alpha-Na$_{2}$UO$_{4}$, magnesium dopant on a sodium site, on 1 of 8 sublattice sites | MACE-MPA-0 (machine-learned potential) | energy of substitution -1.14 eV